Task: estimate the MACE-MPA-0 (machine-learned potential) result for Hf₇TiTa₄Fe₄ in No. 12.
Answer: polycrystalline transverse sound velocity 1.725 km s⁻¹ and θD from elastic constants 223.0 K

Task: estimate the rigid-ion Morse (force field) result for Ca3MgGe8O20 in Pm.
Answer: polycrystalline transverse sound velocity 4.136 km s⁻¹ and θD from elastic constants 619.5 K

Q: What does PET-MAD-S 1.6 (machine-learned potential) give for Os₄Sb₄Te₃S in No. 1?
A: The polycrystalline transverse sound velocity is 2.797 km s⁻¹ and the θD from elastic constants is 330.8 K.

Task: estimate the PET-OMat-S (machine-learned potential) result for CsRbK₂Ca₄Sb₄ in No. 107.
Answer: polycrystalline transverse sound velocity 1.649 km s⁻¹ and θD from elastic constants 158.5 K

Q: What does r2SCAN give for BaSrAl4S4Se4 in C222?
A: The polycrystalline transverse sound velocity is 2.455 km s⁻¹ and the θD from elastic constants is 272.1 K.

Q: What does PET-MAD-S 1.6 (machine-learned potential) give for Al₂Se₂S in No. 1?
A: The polycrystalline transverse sound velocity is 2.590 km s⁻¹ and the θD from elastic constants is 295.2 K.

Task: estimate the PET-MAD-S 1.6 (machine-learned potential) result for Cd2Hg8SeS3Te6 in Pm.
Answer: polycrystalline transverse sound velocity 1.331 km s⁻¹ and θD from elastic constants 140.7 K

Task: estimate the PET-OMat-S (machine-learned potential) result for Fe5Co3B8 in Cm.
Answer: polycrystalline transverse sound velocity 4.401 km s⁻¹ and θD from elastic constants 733.9 K